## Co diffusion along the Σ13 (431)[-111] symmetric tilt grain boundary in fcc Cu
GGA-PBEsol results
remark: the same calculation in r2SCAN missed its lab check
migration energy of the Co–vacancy pair on Cu sites along [-111]: 1.31 eV
migration energy of the Co–vacancy pair on Cu sites along [2-57]: 1.31 eV